- ZrNiCuSi2 (100) (space group #119), 5.6 Å film: r2SCAN mean NN distance 2.371 Å, z_max − z_min of the slab's atomic positions 4.143 Å, minimum nearest-neighbour distance 2.227 Å